Calculated properties

r²SCAN+U run on Fe2O3 (Pmma) finished: shear modulus = 59 GPa, Young's modulus = 157 GPa; vs measured: Fe2O3 (hematite, R-3c): Young's modulus 275 GPa; Fe2O3 (trigonal, R-3c): shear modulus 93 GPa (polycrystal, 293 K, isotropic average from single-crystal data)
r2SCAN run on Sr10Ni5O19 (C2/m, no. 12) finished: shear modulus = 67 GPa, Young's modulus = 171 GPa
r²SCAN+U run on FeOsO4 (C2/m) finished: shear modulus = 91 GPa, Young's modulus = 238 GPa
r²SCAN+U run on Cu3Co9O16 (C222) finished: shear modulus = 86 GPa, Young's modulus = 227 GPa
r2SCAN run on Co7Pd2B (Cmcm, no. 63) finished: shear modulus = 80 GPa, Young's modulus = 212 GPa
PBEsol run on Ni2Pd11Sn3 (P4/mmm, no. 123) finished: shear modulus = 58 GPa, Young's modulus = 157 GPa
r2SCAN run on Na2Mn2GeO5 (Pnma, no. 62) finished: shear modulus = 20 GPa, Young's modulus = 54 GPa
r²SCAN+D4 run on Bi2AsSe3 (P-3m1) finished: shear modulus = 20 GPa, Young's modulus = 51 GPa
r2SCAN run on ilmenite-type MgGeO3 finished: shear modulus = 108 GPa, Young's modulus = 271 GPa
r2SCAN run on Sc3ZrGeAs3 (Pm-3m, no. 221) finished: shear modulus = 56 GPa, Young's modulus = 141 GPa
r2SCAN run on MoNiP (P-62m, no. 189) finished: shear modulus = 101 GPa, Young's modulus = 268 GPa
r2SCAN run on ZrNbMn3Al (P-3m1, no. 164) finished: shear modulus = 85 GPa, Young's modulus = 198 GPa
r2SCAN run on MgSiO3 (P6_3/mmc, no. 194) finished: shear modulus = 95 GPa, Young's modulus = 246 GPa; vs measured: MgSiO3 (orthorhombic perovskite, Pnma): shear modulus 184 GPa; MgSiO3 (phase not stated): Young's modulus 90 GPa (ceramic)
r2SCAN run on CoPd7Be8 (Pm-3m) finished: shear modulus = 86.2 GPa, Young's modulus = 224 GPa
r²SCAN+U run on Mn2ZrO4 (P4_122, no. 91) finished: shear modulus = 51 GPa, Young's modulus = 137 GPa
r2SCAN run on Nb3Cr (Pm-3n, no. 223) finished: shear modulus = 66 GPa, Young's modulus = 174 GPa